Relaxed structures from a DFT study of interstitial H near the interface of SiO2 on the polar faces of 4H-SiC (model 3)

They can include metastable forms and reference structures, such as a clean host or a free molecule. Learned potentials proposed many of the starting structures, and made any amorphous part.

A periodic cell (C91H9O62Si119, charge +1), relaxed in r2SCAN:
281
Lattice="11.0972 0 0 -0.4268 11.089 0 -0.2774 0.1456 26.3739" pbc="T T T"
C 4.121 4.554 0.574
C 3.276 7.516 0.641
C 0.032 0.072 0.742
C 8.025 0.822 0.657
C 5.024 1.555 0.682
C 1.956 2.205 0.733
C 10.124 3.036 0.712
C 7.129 3.796 0.664
C 1.149 5.247 0.734
C 6.303 6.741 0.742
C 5.511 9.677 0.683
C 9.294 5.994 0.778
C 0.333 8.196 0.794
C 8.506 9.01 0.806
C 2.409 10.429 0.837
Si 3.708 2.775 1.218
Si 9.766 1.288 1.267
Si 6.733 2.055 1.302
Si 0.72 3.517 1.324
Si 8.848 4.268 1.314
Si 5.856 5.014 1.299
Si 2.848 5.757 1.28
Si 8.03 7.232 1.334
Si 5.032 7.98 1.326
Si 4.183 10.915 1.281
Si -0.112 6.479 1.368
Si 2.007 8.696 1.415
Si 10.222 9.469 1.407
Si 7.179 10.217 1.369
Si 1.618 0.57 1.613
C 3.721 2.785 3.144
C 9.727 1.293 3.188
C 6.723 2.041 3.186
C 0.745 3.514 3.214
C 8.852 4.254 3.203
C 5.855 5 3.18
C 2.882 5.747 3.174
C -0.1 6.475 3.245
C 8.013 7.234 3.217
C 5.011 7.961 3.202
C 7.165 10.183 3.234
C 4.165 10.907 3.189
C 2.035 8.683 3.275
C 10.173 9.442 3.278
C 1.612 0.56 3.4
Si 6.3 0.317 3.845
Si 8.437 2.525 3.831
Si 5.435 3.273 3.812
Si 2.454 4.014 3.824
Si 7.576 5.492 3.832
Si 4.583 6.231 3.833
Si 3.341 1.066 3.878
Si 0.307 1.808 3.901
Si 10.562 4.749 3.856
Si 1.604 6.956 3.877
Si 9.723 7.711 3.878
Si 6.728 8.451 3.851
Si 3.743 9.189 3.868
Si 8.878 10.671 3.872
Si 0.76 9.906 3.951
C 6.301 0.303 5.734
C 8.436 2.52 5.726
C 5.441 3.265 5.709
C 2.462 4.007 5.723
C 10.572 4.746 5.746
C 7.577 5.484 5.724
C 4.587 6.225 5.722
C 6.723 8.437 5.737
C 3.329 1.055 5.761
C 0.319 1.796 5.777
C 1.611 6.957 5.761
C 9.719 7.703 5.763
C 3.741 9.183 5.754
C 0.76 9.911 5.815
C 8.869 10.657 5.759
Si 6.724 2.03 6.348
Si 5.867 4.991 6.347
Si 1.61 0.562 6.405
Si 9.713 1.292 6.383
Si 3.742 2.781 6.367
Si 0.757 3.52 6.383
Si 8.863 4.249 6.354
Si 2.888 5.726 6.375
Si -0.097 6.47 6.388
Si 8.008 7.207 6.367
Si 5.016 7.944 6.372
Si 2.041 8.677 6.411
Si 10.142 9.423 6.413
Si 7.157 10.157 6.371
Si 4.173 10.903 6.383
C 6.722 2.019 8.228
C 3.736 2.771 8.245
C 8.872 4.247 8.232
C 5.865 4.985 8.229
C 8.014 7.203 8.247
C 1.607 0.555 8.294
C 9.718 1.28 8.255
C 0.763 3.512 8.268
C 2.885 5.722 8.261
C -0.09 6.474 8.274
C 5.012 7.933 8.255
C 2.037 8.675 8.294
C 10.146 9.42 8.299
C 7.158 10.141 8.255
C 4.165 10.892 8.26
Si 7.157 3.752 8.836
Si 10.991 0.057 8.932
Si 8.01 0.782 8.864
Si 5.006 1.535 8.873
Si 2.043 2.281 8.919
Si 10.148 3.002 8.875
Si 4.157 4.486 8.885
Si 1.181 5.236 8.908
Si 9.298 5.977 8.877
Si 6.309 6.71 8.868
Si 3.309 7.437 8.919
Si 0.33 8.195 8.943
Si 8.445 8.915 8.921
Si 5.447 9.656 8.885
Si 2.46 10.402 8.916
C 8.005 0.763 10.735
C 7.162 3.747 10.699
C 6.318 6.707 10.745
C 4.997 1.526 10.756
C 2.048 2.28 10.827
C 10.15 2.986 10.753
C 4.151 4.478 10.775
C 1.176 5.232 10.803
C 9.313 5.974 10.758
C 3.3 7.425 10.825
C 8.457 8.899 10.834
C 5.445 9.642 10.769
C 2.457 10.4 10.806
C -0.538 11.148 10.843
C 0.336 8.203 10.86
Si 6.724 2.014 11.288
Si 8.88 4.238 11.312
Si 5.875 4.978 11.312
Si 1.611 0.55 11.444
Si 9.669 1.286 11.43
Si 0.742 3.506 11.412
Si -0.093 6.467 11.447
Si 8.024 7.151 11.436
Si 5.024 7.91 11.392
Si 7.156 10.131 11.39
Si 4.173 10.882 11.393
Si 3.764 2.769 11.47
Si 2.876 5.688 11.461
Si 2.052 8.69 11.484
Si 10.152 9.43 11.518
C 6.718 1.988 13.098
C 8.906 4.245 13.135
C 5.857 4.979 13.132
C 1.615 0.574 13.329
C 0.713 3.503 13.293
C 5.03 7.869 13.266
C 7.144 10.101 13.264
C 4.192 10.868 13.276
C 9.617 1.291 13.358
C 2.868 5.657 13.409
C -0.073 6.47 13.354
C 8.03 7.102 13.362
C 2.083 8.707 13.416
C 3.798 2.768 13.453
C 10.16 9.451 13.487
Si 6.324 0.322 13.772
Si 0.247 1.778 13.845
Si 6.742 8.342 13.844
Si 3.37 1.009 13.928
Si 8.287 2.644 13.865
Si 5.651 3.291 13.897
Si 10.518 4.745 13.879
Si 7.539 5.259 13.886
Si 4.626 6.128 13.865
Si 2.394 3.9 14.04
Si 1.64 6.967 13.968
Si 9.719 7.67 14.011
Si 3.854 9.144 13.964
Si 8.781 10.652 14.005
Si 0.818 9.977 14.077
C 7.167 3.722 15.117
O 6.435 0.537 15.39
O 0.117 1.829 15.46
O 10.238 4.804 15.517
O 4.804 5.923 15.487
H 9.715 7.622 15.495
O 6.705 8.239 15.47
O 3.45 0.82 15.554
O 1.716 7.105 15.596
O 4.215 9.112 15.604
O 8.454 10.671 15.641
O 2.066 3.617 15.681
O 1.056 10.211 15.727
H 7.173 3.713 16.203
Si 1.044 2.607 16.523
Si 5.548 8.725 16.495
Si 7.098 11.085 16.451
Si 2.44 0.131 16.614
Si 10.528 4.822 17.102
Si 4.676 6.045 17.084
Si 1.809 6.75 17.148
O 6.291 9.934 17.284
O 1.737 1.412 17.351
O 7.879 1.188 17.468
O 0.026 3.377 17.519
O 0.587 5.825 17.542
O 3.142 5.946 17.532
O 5.234 7.511 17.517
O 5.43 4.829 17.822
O 2.768 10.513 17.855
O 9.316 5.384 18.031
O 1.663 8.009 18.136
Si 7.563 1.637 18.96
O 6.973 3.139 19.027
Si 5.66 4.06 19.218
O 10.416 7.637 19.319
Si 9.615 6.214 19.411
Si 0.838 8.207 19.515
Si 2.574 10.451 19.46
O 6.509 0.633 19.702
O 4.407 3.125 19.663
O 8.963 1.595 19.778
O 1.129 9.771 19.85
O 8.17 6.545 20.03
O 3.764 9.478 20.02
O 3.065 0.844 20.123
O 5.915 5.169 20.372
O 10.508 5.204 20.367
O 5.911 7.825 20.504
Si 3.835 2.1 20.787
H 1.254 6.444 20.754
Si 6.76 6.478 20.794
O 1.469 7.383 20.793
Si 4.805 8.854 21.079
Si 6.276 0.556 21.315
Si 9.026 1.699 21.379
O 5.029 1.503 21.705
O 2.883 2.942 21.795
O 9.343 3.225 21.785
Si 10.337 4.486 21.813
O 5.576 10.111 21.77
O 10.133 0.719 22.018
O 7.598 1.203 21.993
O 2.743 5.59 22.195
O 3.985 7.969 22.18
O 7.085 6.325 22.383
O 0.652 4.061 22.475
Si 2.245 4.101 22.683
O 9.669 5.595 22.755
Si 3.002 6.985 22.922
O 8.691 9.696 23.254
Si 8.274 5.999 23.422
Si 9.476 11.105 23.449
O 1.956 7.735 23.954
O -0.155 11.022 24.122
O 2.717 4.089 24.252
O 8.646 7.307 24.273
Si 8.036 8.769 24.408
O 9.013 0.914 24.456
O 7.864 4.884 24.496
O 3.835 6.472 24.497
O 6.425 8.623 24.524
O 5.33 4.36 24.574
O 7.019 2.45 24.658
O 3.947 9.172 24.729
O 5.97 11.116 24.653
Si 3.896 4.835 25.097
Si 7.572 1.038 25.182
Si 6.774 3.929 25.19
Si 3.052 7.913 25.203
Si 5.401 9.707 25.213
Si 0.812 0.384 25.565
O 1.378 1.951 25.692
O 8.526 9.46 25.777
O 1.73 10.513 25.785
H 4.758 1.669 25.957
H 9.88 3.203 25.988
H 0.814 5.391 26.009
H 6.049 6.895 26.019
H 9.06 6.154 26.064
H 0.056 8.359 26.07

A periodic cell (C91H9O62Si119, net moment 1 μB), relaxed in r2SCAN:
281
Lattice="11.0972 0 0 -0.4268 11.089 0 -0.2774 0.1456 26.3739" pbc="T T T"
C 4.117 4.553 0.575
C 3.274 7.517 0.643
C 0.028 0.073 0.743
C 8.022 0.822 0.659
C 5.019 1.555 0.684
C 1.953 2.209 0.729
C 10.122 3.038 0.713
C 7.121 3.798 0.668
C 1.151 5.25 0.734
C 6.305 6.742 0.741
C 5.507 9.673 0.685
C 9.292 5.995 0.78
C 0.328 8.198 0.795
C 8.502 9.012 0.811
C 2.406 10.43 0.84
Si 3.702 2.779 1.213
Si 9.764 1.29 1.27
Si 6.728 2.052 1.309
Si 0.72 3.52 1.326
Si 8.845 4.268 1.317
Si 5.846 5.024 1.305
Si 2.853 5.761 1.289
Si 8.027 7.233 1.335
Si 5.028 7.971 1.331
Si 4.184 10.914 1.288
Si -0.112 6.479 1.371
Si 2.006 8.694 1.418
Si 10.219 9.471 1.41
Si 7.173 10.218 1.375
Si 1.614 0.575 1.614
C 3.721 2.786 3.143
C 9.725 1.295 3.191
C 6.723 2.041 3.189
C 0.745 3.514 3.216
C 8.852 4.254 3.203
C 5.854 5 3.183
C 2.879 5.747 3.18
C -0.102 6.476 3.246
C 8.012 7.234 3.218
C 5.013 7.963 3.208
C 7.166 10.183 3.239
C 4.164 10.908 3.191
C 2.036 8.683 3.277
C 10.174 9.444 3.28
C 1.612 0.562 3.4
Si 6.298 0.318 3.841
Si 8.435 2.527 3.83
Si 5.437 3.271 3.815
Si 2.454 4.015 3.823
Si 7.576 5.488 3.833
Si 4.583 6.232 3.827
Si 3.346 1.066 3.879
Si 0.307 1.81 3.898
Si 10.563 4.75 3.853
Si 1.604 6.955 3.876
Si 9.724 7.711 3.878
Si 6.728 8.453 3.853
Si 3.744 9.191 3.867
Si 8.877 10.671 3.871
Si 0.765 9.906 3.95
C 6.306 0.303 5.734
C 8.441 2.519 5.727
C 5.446 3.265 5.712
C 2.468 4.005 5.724
C 10.576 4.746 5.746
C 7.583 5.485 5.726
C 4.593 6.224 5.723
C 6.73 8.437 5.741
C 3.334 1.054 5.763
C 0.324 1.795 5.777
C 1.616 6.957 5.762
C 9.724 7.703 5.765
C 3.746 9.181 5.756
C 0.765 9.91 5.815
C 8.874 10.657 5.761
Si 6.728 2.03 6.348
Si 5.872 4.99 6.347
Si 1.616 0.561 6.403
Si 9.717 1.292 6.382
Si 3.747 2.78 6.368
Si 0.762 3.519 6.381
Si 8.867 4.249 6.354
Si 2.894 5.725 6.373
Si -0.092 6.47 6.387
Si 8.013 7.207 6.369
Si 5.021 7.942 6.371
Si 2.046 8.677 6.409
Si 10.147 9.423 6.412
Si 7.161 10.157 6.371
Si 4.177 10.902 6.382
C 6.726 2.019 8.23
C 3.739 2.771 8.249
C 8.875 4.246 8.234
C 5.869 4.985 8.232
C 1.61 0.554 8.294
C 9.721 1.28 8.257
C 0.766 3.511 8.268
C 2.889 5.721 8.262
C -0.087 6.474 8.275
C 8.017 7.203 8.251
C 5.016 7.933 8.258
C 2.041 8.674 8.295
C 10.15 9.42 8.299
C 7.161 10.142 8.256
C 4.168 10.892 8.262
Si 7.16 3.752 8.838
Si 10.995 0.057 8.931
Si 8.013 0.782 8.865
Si 5.01 1.535 8.875
Si 2.045 2.28 8.919
Si 10.151 3.003 8.876
Si 4.161 4.486 8.888
Si 1.185 5.235 8.907
Si 9.301 5.975 8.879
Si 6.312 6.709 8.871
Si 3.312 7.436 8.919
Si 0.333 8.195 8.941
Si 8.449 8.916 8.92
Si 5.45 9.656 8.885
Si 2.463 10.401 8.914
C 8.007 0.764 10.737
C 7.164 3.748 10.703
C 6.32 6.705 10.749
C 5.001 1.526 10.759
C 2.049 2.279 10.825
C 10.151 2.987 10.755
C 4.155 4.478 10.779
C 1.179 5.231 10.803
C 9.315 5.973 10.759
C 3.303 7.424 10.826
C 8.461 8.901 10.83
C 5.448 9.641 10.77
C 2.461 10.399 10.807
C -0.534 11.147 10.841
C 0.339 8.202 10.859
Si 6.727 2.015 11.294
Si 8.881 4.238 11.319
Si 5.88 4.976 11.323
Si 1.613 0.549 11.442
Si 9.673 1.284 11.43
Si 0.744 3.505 11.411
Si -0.091 6.465 11.444
Si 8.026 7.154 11.435
Si 5.027 7.908 11.392
Si 7.16 10.132 11.389
Si 4.176 10.881 11.393
Si 3.765 2.768 11.471
Si 2.88 5.686 11.46
Si 2.055 8.689 11.482
Si 10.154 9.431 11.515
C 6.723 1.989 13.104
C 8.908 4.243 13.142
C 5.862 4.977 13.143
C 1.62 0.571 13.329
C 0.717 3.501 13.293
C -0.071 6.469 13.35
C 5.033 7.87 13.268
C 7.147 10.102 13.264
C 4.195 10.866 13.278
C 9.623 1.287 13.353
C 3.797 2.765 13.448
C 2.87 5.655 13.406
C 8.033 7.107 13.354
C 2.087 8.704 13.417
C 10.165 9.449 13.487
Si 6.327 0.322 13.769
Si 0.25 1.776 13.839
Si 6.749 8.343 13.837
Si 3.373 1.01 13.925
Si 8.29 2.644 13.882
Si 5.655 3.288 13.917
Si 10.522 4.743 13.874
Si 7.545 5.259 13.911
Si 4.628 6.127 13.863
Si 2.397 3.897 14.035
Si 1.64 6.962 13.959
Si 9.72 7.668 14.006
Si 3.859 9.142 13.964
Si 8.786 10.652 13.999
Si 0.821 9.974 14.074
C 7.172 3.713 15.129
O 6.432 0.524 15.391
O 0.124 1.824 15.457
O 10.265 4.808 15.518
O 4.787 5.933 15.491
H 9.716 7.615 15.49
O 6.713 8.243 15.466
O 3.452 0.821 15.554
O 1.706 7.084 15.59
O 4.218 9.108 15.609
O 8.46 10.674 15.64
O 2.071 3.616 15.682
O 1.06 10.208 15.727
H 7.179 3.709 16.215
Si 7.103 11.084 16.447
Si 1.048 2.604 16.518
Si 5.558 8.725 16.491
Si 2.443 0.13 16.611
Si 10.538 4.818 17.101
Si 4.675 6.054 17.085
Si 1.802 6.754 17.143
O 6.301 9.931 17.286
O 1.739 1.41 17.351
O 7.876 1.187 17.468
O 0.028 3.37 17.519
O 5.253 7.511 17.518
O 0.599 5.813 17.564
O 3.144 5.979 17.552
O 5.417 4.828 17.821
O 2.772 10.517 17.857
O 9.319 5.381 18.023
O 1.627 8.036 18.096
Si 7.556 1.636 18.959
O 6.965 3.139 19.027
Si 5.65 4.059 19.216
O 10.396 7.643 19.308
Si 9.606 6.215 19.402
Si 0.822 8.211 19.489
Si 2.565 10.451 19.46
O 6.5 0.635 19.701
O 4.4 3.122 19.662
O 8.955 1.593 19.779
O 1.116 9.774 19.838
O 8.157 6.54 20.015
O 3.751 9.477 20.027
O 3.053 0.843 20.127
O 5.904 5.169 20.369
O 10.495 5.208 20.364
O 5.905 7.827 20.496
H 1.286 6.436 20.705
O 1.477 7.379 20.741
Si 3.826 2.1 20.788
Si 6.751 6.479 20.788
Si 4.797 8.851 21.081
Si 6.268 0.556 21.315
Si 9.019 1.697 21.381
O 5.019 1.501 21.705
O 2.876 2.946 21.793
O 9.341 3.224 21.781
Si 10.329 4.49 21.81
O 5.57 10.11 21.765
O 10.124 0.715 22.019
O 7.588 1.206 21.99
O 2.742 5.596 22.192
O 3.99 7.958 22.181
O 7.08 6.328 22.374
O 0.648 4.069 22.466
Si 2.241 4.109 22.683
O 9.656 5.593 22.754
Si 3.025 6.973 22.951
O 8.682 9.697 23.253
Si 8.262 6 23.423
Si 9.47 11.104 23.455
O 1.959 7.734 23.949
O -0.161 11.022 24.123
O 2.707 4.095 24.249
O 8.639 7.311 24.265
Si 8.026 8.771 24.411
O 9.004 0.916 24.452
O 7.844 4.888 24.492
O 3.835 6.47 24.497
O 6.416 8.624 24.518
O 5.318 4.347 24.569
O 7.02 2.452 24.658
O 3.941 9.179 24.721
O 5.965 11.116 24.653
Si 3.89 4.828 25.108
Si 7.566 1.039 25.19
Si 6.763 3.927 25.198
Si 3.038 7.931 25.215
Si 5.394 9.707 25.221
Si 0.807 0.385 25.57
O 1.365 1.954 25.686
O 8.515 9.463 25.777
O 1.726 10.518 25.784
H 4.755 1.669 25.959
H 9.876 3.203 25.988
H 0.814 5.395 26.009
H 6.054 6.897 26.018
H 9.059 6.153 26.066
H 0.052 8.363 26.071

A periodic cell (C91H9O62Si119, net moment 1 μB), relaxed in r2SCAN:
281
Lattice="11.0972 0 0 -0.4268 11.089 0 -0.2774 0.1456 26.3739" pbc="T T T"
C 4.112 4.51 0.608
C 3.263 7.497 0.584
C 0.029 0.062 0.737
C 8.021 0.802 0.663
C 5.019 1.536 0.692
C 1.95 2.195 0.745
C 10.119 3.023 0.72
C 7.119 3.77 0.684
C 1.144 5.231 0.738
C 6.302 6.718 0.748
C 5.5 9.654 0.658
C 9.288 5.977 0.783
C 0.323 8.182 0.784
C 8.502 8.996 0.806
C 2.406 10.418 0.831
Si 3.705 2.759 1.239
Si 9.763 1.275 1.273
Si 6.724 2.034 1.316
Si 0.715 3.507 1.334
Si 8.84 4.252 1.322
Si 5.841 4.994 1.314
Si 2.851 5.748 1.272
Si 8.021 7.215 1.337
Si 5.009 7.952 1.3
Si 4.178 10.894 1.278
Si -0.115 6.466 1.369
Si 2.015 8.671 1.376
Si 10.22 9.456 1.404
Si 7.166 10.195 1.363
Si 1.616 0.555 1.615
C 9.72 1.284 3.191
C 6.717 2.028 3.196
C 3.713 2.769 3.159
C 0.737 3.506 3.222
C 8.845 4.244 3.209
C 5.849 4.989 3.192
C 2.874 5.739 3.173
C -0.107 6.466 3.246
C 8.007 7.224 3.218
C 5 7.949 3.188
C 7.155 10.171 3.229
C 4.16 10.894 3.188
C 2.03 8.672 3.254
C 10.167 9.433 3.274
C 1.605 0.55 3.401
Si 6.291 0.305 3.848
Si 8.43 2.516 3.838
Si 5.427 3.263 3.823
Si 2.448 4.008 3.83
Si 7.568 5.483 3.839
Si 4.574 6.223 3.834
Si 6.715 8.439 3.846
Si 3.335 1.055 3.885
Si 0.302 1.8 3.906
Si 10.555 4.743 3.862
Si 1.599 6.95 3.874
Si 9.716 7.703 3.879
Si 3.733 9.176 3.86
Si 0.758 9.893 3.943
Si 8.87 10.66 3.871
C 6.291 0.3 5.734
C 8.428 2.517 5.73
C 5.433 3.261 5.716
C 2.452 4.005 5.729
C 7.569 5.48 5.729
C 4.578 6.221 5.725
C 6.713 8.432 5.734
C 3.732 9.177 5.749
C 3.321 1.051 5.765
C 0.312 1.792 5.779
C 10.563 4.743 5.751
C 1.602 6.954 5.761
C 9.71 7.699 5.763
C 0.754 9.906 5.809
C 8.861 10.653 5.756
Si 1.603 0.558 6.407
Si 9.705 1.291 6.387
Si 6.715 2.028 6.355
Si 3.733 2.779 6.375
Si 0.747 3.518 6.392
Si 8.854 4.247 6.364
Si 5.858 4.988 6.356
Si 2.879 5.724 6.382
Si -0.106 6.468 6.395
Si 7.999 7.204 6.374
Si 5.007 7.94 6.375
Si 2.033 8.673 6.412
Si 10.136 9.42 6.411
Si 7.147 10.154 6.369
Si 4.163 10.898 6.385
C 6.712 2.025 8.232
C 8.861 4.25 8.239
C 5.856 4.987 8.236
C 7.146 10.146 8.245
C 1.598 0.558 8.293
C 9.709 1.286 8.257
C 3.725 2.777 8.252
C 0.75 3.515 8.276
C 2.876 5.724 8.268
C -0.1 6.476 8.279
C 8.005 7.205 8.251
C 5.003 7.934 8.257
C 2.027 8.676 8.295
C 10.14 9.424 8.29
C 4.153 10.893 8.26
Si 10.981 0.061 8.931
Si 8 0.786 8.864
Si 4.994 1.538 8.876
Si 2.031 2.286 8.925
Si 10.133 3.01 8.893
Si 7.149 3.76 8.854
Si 4.151 4.492 8.904
Si 1.172 5.24 8.921
Si 9.288 5.977 8.896
Si 6.299 6.711 8.882
Si 3.299 7.44 8.927
Si 0.319 8.197 8.947
Si 8.437 8.924 8.912
Si 5.437 9.658 8.885
Si 2.448 10.404 8.919
C 7.994 0.774 10.727
C 7.154 3.759 10.715
C 10.975 0.068 10.834
C 4.982 1.532 10.752
C 2.033 2.29 10.828
C 10.131 3.002 10.773
C 4.147 4.491 10.796
C 1.166 5.242 10.815
C 9.303 5.979 10.775
C 6.307 6.711 10.754
C 3.288 7.434 10.832
C 8.449 8.92 10.8
C 5.433 9.648 10.764
C 2.442 10.405 10.809
C 0.324 8.209 10.864
Si 6.712 2.023 11.286
Si 1.593 0.561 11.441
Si 9.657 1.294 11.434
Si 0.726 3.517 11.424
Si 8.858 4.253 11.375
Si 5.88 4.984 11.365
Si 8.017 7.179 11.436
Si 5.017 7.915 11.396
Si 7.15 10.141 11.377
Si 4.16 10.887 11.388
Si 3.752 2.779 11.476
Si 2.865 5.699 11.477
Si -0.106 6.475 11.469
Si 2.037 8.694 11.493
Si 10.134 9.441 11.508
C 6.702 1.988 13.081
C 8.884 4.255 13.205
C 5.86 4.977 13.184
C 7.13 10.119 13.246
C 1.594 0.586 13.327
C 9.607 1.294 13.35
C 0.702 3.52 13.305
C 8.027 7.162 13.297
C 5.018 7.882 13.268
C 4.172 10.874 13.268
C 3.777 2.773 13.441
C 2.853 5.675 13.428
C -0.081 6.487 13.385
C 2.067 8.716 13.435
C 10.148 9.464 13.472
Si 6.309 0.329 13.751
Si 0.223 1.796 13.844
Si 6.746 8.355 13.815
Si 3.35 1.023 13.904
Si 8.251 2.635 13.906
Si 5.649 3.273 13.933
Si 10.5 4.761 13.904
Si 4.627 6.134 13.863
Si 2.387 3.911 14.033
Si 1.63 6.982 14.011
Si 9.679 7.687 13.989
Si 3.845 9.153 13.964
Si 8.768 10.662 13.982
Si 7.53 5.284 14.069
Si 0.788 9.989 14.056
C 7.111 3.556 15.163
O 6.388 0.475 15.379
O 3.413 0.841 15.535
O 0.091 1.877 15.467
O 4.761 5.954 15.492
H 9.658 7.645 15.477
O 6.697 8.275 15.45
O 10.295 4.841 15.566
O 4.197 9.121 15.613
O 8.446 10.675 15.626
O 2.065 3.646 15.689
O 1.749 7.135 15.668
O 0.995 10.231 15.719
H 7.138 3.617 16.243
Si 7.082 11.076 16.422
Si 1.032 2.649 16.518
Si 5.546 8.738 16.479
Si 2.381 0.167 16.569
Si 10.559 4.871 17.141
Si 4.714 6.048 17.078
Si 1.878 6.73 17.205
O 1.707 1.439 17.345
O 6.295 9.932 17.295
O 7.856 1.19 17.434
O 5.232 7.527 17.518
O 0.059 3.429 17.563
O 0.595 5.899 17.618
O 3.188 5.886 17.574
O 5.523 4.856 17.798
O 2.695 10.525 17.806
O 9.369 5.43 18.126
O 1.842 7.917 18.342
Si 7.586 1.632 18.928
O 7.066 3.162 19.038
Si 5.76 4.1 19.193
O 10.499 7.744 19.383
Si 2.664 10.561 19.404
Si 9.659 6.32 19.453
Si 0.904 8.299 19.571
O 6.502 0.681 19.696
O 8.996 1.5 19.727
O 4.495 3.194 19.656
O 3.934 9.651 19.843
O 1.277 9.811 19.949
O 3.118 0.947 20.07
O 8.231 6.702 20.069
O 6.028 5.223 20.331
O 10.6 5.432 20.502
O 5.91 7.87 20.546
Si 3.887 2.192 20.775
Si 6.802 6.548 20.805
H 0.714 6.622 21.048
Si 4.819 8.965 20.998
O 1.277 7.447 21.1
Si 6.296 0.619 21.311
Si 9.074 1.681 21.318
O 9.439 3.227 21.601
O 5.051 1.563 21.711
O 2.927 3.035 21.764
Si 10.37 4.499 21.841
O 5.586 10.172 21.77
O 3.728 8.171 21.913
O 10.157 0.716 22.011
O 7.635 1.259 21.963
O 2.763 5.672 22.09
Si 2.526 7.238 22.347
O 7.111 6.368 22.384
O 0.695 4.115 22.47
Si 2.298 4.206 22.659
O 9.621 5.475 22.855
O 8.736 9.68 23.237
Si 9.502 11.098 23.446
Si 8.241 6.002 23.469
O 2.011 7.624 23.839
O -0.126 11.035 24.108
O 2.7 4.18 24.227
O 8.7 7.317 24.26
Si 8.065 8.771 24.405
O 9.028 0.87 24.46
O 6.458 8.629 24.497
O 5.263 4.138 24.607
O 7.723 4.965 24.555
O 3.974 9.102 24.65
O 5.968 11.114 24.648
O 7.141 2.455 24.651
O 4.035 6.406 24.722
Si 3.909 4.826 25.132
Si 3.168 7.749 25.076
Si 7.588 1.015 25.192
Si 6.736 3.885 25.221
Si 5.392 9.685 25.183
Si 0.819 0.398 25.566
O 1.364 1.971 25.694
O 8.538 9.456 25.777
O 1.741 10.545 25.775
H 4.748 1.665 25.967
H 9.875 3.192 25.995
H 0.811 5.371 26.013
H 6.046 6.857 26.027
H 9.056 6.135 26.07
H 0.043 8.34 26.061
